Simulation summary

Q: What does HSE give for Nb5Ag in Cmmm (+3% uniaxial strain along [100])?
A: The lowest zone-center optical phonon frequency (negative if imaginary) is 88.99 cm^-1.

Q: What does GGA-PBEsol give for CuNb2S5O in P1 (+1.5% uniaxial strain along [010])?
A: The lowest zone-center optical phonon frequency (negative if imaginary) is 77.69 cm^-1.

Task: estimate the PET-OMat-S (machine-learned potential) result for Zr2WMo3N6 in P312.
Answer: lowest zone-center optical phonon frequency (negative if imaginary) 95.03 cm^-1

Task: estimate the r²SCAN result for Sr4SbTe2Cl in I4/mmm (biaxially strained by -2.4% in the (100) plane).
Answer: lowest zone-center optical phonon frequency (negative if imaginary) 35.27 cm^-1